Simulation summary

Task: estimate the GW (G0W0@HSE06) result for Mg2AlGa3O8 (space group Cm).
Answer: calculated band gap 5.88 eV

Q: What does DFT-r2SCAN give for neutral H at an interstitial site (H_{i}) in CsCl2 (space group No. 139) (30-atom host supercell) (remark: doubtful)?
A: The largest spin moment on one atom is 0.891 μB.

Q: What does DFT-PBEsol give for neutral antisite B on the C sublattice (B_{C}) in NpB2C (space group No. 166) (24-atom host supercell)?
A: The density of states within about 0.4 eV of the Fermi level is 1.226 states/eV per atom, the spin polarisation near the Fermi level is 69.47 %, the net spin moment of the cell is 18.1 μB and the largest spin moment on one atom is 2.746 μB.

Task: estimate the PET-OMat-S (machine-learned potential) result for Rb4SbAsSn2H2 (space group No. 6).
Answer: volume 34.6 Å³ per atom

Q: What does PET-OMat-S (machine-learned potential) give for Y replacing Zr (Y_{Zr}) in Pb2ZrTiO6 (space group No. 8) (on 1 of 4 sublattice sites)?
A: The substitution energy is 1.54 eV.

Task: estimate the DFT-r2SCAN result for the (101) surface of RhCo2Ni2Al5 (space group P4/mmm) (8.4 Å film).
Answer: net moment 0.21 μB per atom

Task: estimate the DFT-r2SCAN result for Sc4CSe3 (space group No. 65).
Answer: bulk modulus 99 GPa

Task: estimate the DFT-r2SCAN result for Cr replacing Mn (Cr_{Mn}) (next to 4 Mn and 4 Sn) in Mn2CoSn (space group No. 216) (on 1 of 16 sublattice sites) (remark: doubtful: the run may have ended in a false, metastable or unconverged electronic or spin state).
Answer: density of states within about 0.4 eV of the Fermi level 0.380 states/eV per atom, spin polarisation near the Fermi level -3.80 %, net spin moment of the cell 71 μB and largest spin moment on one atom 3.914 μB

Task: estimate the optPBE-vdW result for Te replacing Mo (Te_{Mo}) in cubic perovskite BaMoO3 (on 1 of 8 sublattice sites).
Answer: density of states within about 0.4 eV of the Fermi level 0.387 states/eV per atom

Task: estimate the DFT-HSE06 result for InSn (space group No. 141) (remark: doubtful: it includes the strain energy of another functional's geometry).
Answer: energy of formation 0.07 eV per atom

Task: estimate the DFT (LDA) result for La3GeS2 (001) (space group No. 71) (12.5 Å thick film) (remark: doubtful: it includes the strain energy of another functional's geometry).
Answer: surface energy 0.98 J/m²

Task: estimate the DFT-PBEsol result for NaRhSe2 (space group R-3m).
Answer: hole mass (harmonic mean over directions) 1.504 m_e

Task: estimate the r2SCAN+rVV10 result for CoNi3Cu2 (110) (space group No. 99) (7.0 Å thick film) (remark: doubtful).
Answer: spin polarisation near the Fermi level -70.71 %

Task: estimate the HSE12 result for a (11-20) thin film of LaZrPd2Sb2 (roughly 9 angstroms thick, using the ordered phase's crystallographic axes, outermost lanthanum atoms replaced by gadolinium).
Answer: net moment 0.75 μB per atom

Task: estimate the HSE12s result for ZrIrGa2 (010) (space group No. 63) (9.7 Å thick film) (remark: doubtful: it includes the strain energy of another functional's geometry).
Answer: surface energy 1.83 J/m²

Task: estimate the DFT-PBEsol result for SrAuSbSe3 (space group P21/m).
Answer: bulk modulus 47 GPa

Q: What does DFT-r2SCAN give for LaFeCN (space group No. 129)?
A: The lattice constant a is 3.616 Å, the lattice constant c is 7.455 Å, the density is 7.520 g/cm³, the mean distance to the nearest neighbour is 1.884 Å and the shortest distance between two atoms is 1.459 Å.

Task: estimate the DFT-PBEsol result for the (100) surface of YCoSn (space group Pnma) (10.8 Å film).
Answer: surface energy 1.52 J/m²

Q: What does DFT-PBEsol give for Zr4CSb2As (11-20) (space group No. 164) (9.0 Å thick film)?
A: The surface energy is 1.53 J/m².

Q: What does DFT-PBEsol give for Ga3N2P (space group No. 5)?
A: The calculated smallest direct gap is 0.937 eV.

Task: estimate the DFT (LDA) result for CdHg2SeTe2 (100) (space group No. 44) (11.3 Å thick film).
Answer: electron affinity 4.67 eV

Task: estimate the DFT-PBEsol result for the (100) surface of NbVO5 (space group P4/nmm) (6.8 Å film).
Answer: electron affinity 5.22 eV

Task: estimate the SG4 result for a neutral missing Ti atom (v_{Ti}) (site 1 of 3) in HfZrTi3N5 (space group No. 107) (50-atom host supercell).
Answer: density of states within about 0.4 eV of the Fermi level 0.377 states/eV per atom

Task: estimate the vdW-DF-cx result for a neutral H interstitial in Ba2SrAg (space group R3m) (28-atom cell, from the pure elements) (remark: doubtful: it includes the strain energy of another functional's geometry).
Answer: defect formation energy -1.03 eV